{"compound": "(101) surface of α-cristobalite SiO₂ with 4.9 Q³ silanols per nm²", "system": "reaction O-AlMe2* + H2 → O-AlHMe* + CH4 (co-reactant's ligand exchange; following O-H* + AlMe3 → O-AlMe2* + CH4; the grafted Al is bonded to one O and one OH of the surface), computational cell spanning 1.63 nm^2", "method": "HSE06-D3(BJ)//r²SCAN+rVV10 with a CCSD(T) cluster correction", "remark": "not checked against measurements", "adsorption energy E_ads of the reactant (negative = exothermic) [eV]": -0.06, "E_rxn (non-interacting reactants to non-interacting products) [eV]": -0.22, "ΔE (separated reactants → adsorbed products, before desorption) [eV]": 0.31}
{"compound": "dimer-reconstructed Si(100)-(2×1) surface with each dimer atom capped by one Br", "system": "etch step (*Si)2SiBr2 + Cl(g) → (*Si)SiBr2Cl + *Si• (Cl• breaking the Si-Si back bond; once the site has reacted with 1 Br2), in-plane supercell area: 1.18 nm2", "method": "HSE06-D3(BJ)//r²SCAN+rVV10 with a ωB97M-V cluster correction", "remark": "not checked against measurements; includes the strain of a crowded layer; one ligand starts as a bridge to another atom; without the halogen atom's spin-orbit coupling", "E_ads before reaction (negative = bound) [eV]": -0.36}
{"compound": "β-Si₃N₄ (0001) surface with NH₂ and NH densities of 6.0 and 6.0 nm⁻², respectively", "system": "reaction N-SiH2(NEt2)* + NH2 → N-SiH(NH2)(NEt2)* + H (ligand's substitution by a radical; following N-H* + SiH2(NEt2)2 → N-SiH2(NEt2)* + HNEt2; the grafted Si is bonded to one NH of the surface), 1.50 nm² simulation cell", "method": "HSE06-D3(BJ)//r²SCAN+rVV10 with a ωB97M-V cluster correction", "remark": "not checked against measurements; an electron probably moves on adsorption; the surface has already gained unpaired spins", "E_ads before reaction (negative = bound) [eV]": -0.47}